First-principles data

* As1 Ba2 In1 Pd6 (R-3m): r²SCAN Re(ε) at 633 nm 2.7, ε2 at 633 nm 16
* Al1 Nb2 Ta3 (Cmmm): r²SCAN L* 82, a* -1, color parameter b* 6, CIELAB chroma C* 6
* In3 Ni1 Pd12 (P4/mmm): r²SCAN Ni 3d partial density of states at the Fermi level per eV per Ni atom 1.99, Pd 4d partial density of states at the Fermi level per eV per Pd atom 0.72, In 5s partial density of states at the Fermi level per eV per In atom 0.14, In 5p partial density of states at the Fermi level per eV per In atom 0.13
* Ni1 Pt6 V1 (P4/mmm): r²SCAN ΔEf -0.34 eV atom⁻¹
* Ce1 Rb3 S6 Sc2 (C2/m): r²SCAN+rVV10 opposite-spin valence band edge below the VBM 1.94 eV, opposite-spin conduction band edge above the CBM 0.05 eV
* Nb3Mo3AlSn (R3): r²SCAN interband contribution to ε2 at 3 eV 22, interband contribution to ε2 at 5 eV 11
* Cr1 Fe1 Ir2 (P4/mmm), 193Ir Mössbauer effect: r²SCAN iridium isomer shift referenced to metallic iridium 0.84 mm/s
* Cr4 Rh1 V5 (P4/mmm): r²SCAN interband contribution to ε2 at 3 eV 30, interband contribution to ε2 at 5 eV 9.8
* Au4 Pd4 Ti1 (I4/mmm): r²SCAN interband contribution to ε2 at 3 eV 12, interband contribution to ε2 at 5 eV 5.7
* Hf1 Li2 O6 Te1 (R3): r²SCAN ratio of bulk modulus to shear modulus 1.35, longitudinal sound velocity 6.52 km/s, transverse wave speed cT 3.98 km/s, average sound velocity 4.40 km/s, Debye temperature 596 K, minimal lattice thermal conductivity (k_min) 1.7 W/m·K
* Au4 In1 Pd4 (I4/mmm): r²SCAN B0 158 GPa
* Ba3 P4 Sn2 (P2_1/c): r²SCAN+rVV10 calculated smallest direct band-gap energy Eg,dir 1.17 eV, calculated Eg (with SOC) 1.08 eV